First-principles data

Compound	Space group	System	Theory	Undoped Seebeck coefficient at 900 K (scattering rate proportional to the DOS) [μV/K]
Sb2SeCl	R-3m	temperature: 900	scattering in proportion to the density of states in r²SCAN with spin-orbit coupling	-79